ωB97M-V/SMD//B3LYP-D4 with no outer waters gives aqueous [Pd(NH2OH)(H2O)3]²⁺ (square planar, singlet, ligand bound by 1 amine N, protonated at O on N; ligand, in any protonation state: hydroxylamine) a Wiberg bond order of the Pd–N(amine) bond of 0.50, a smallest Pd–O(water) Wiberg bond index (WBI) of 0.26 and a max. WBI(Pd–OH2) of 0.31.